Calculations on Rb2UO4 (rubidium uranium oxide) (space group I4/mmm) with r2SCAN meta-GGA yield a single-axis rms displacement u_rms (Rb, 0 K) of 0.050 Å, a single-axis rms displacement u_rms (U, 0 K) of 0.027 Å and a single-axis rms displacement u_rms (O, 0 K) of 0.067 Å.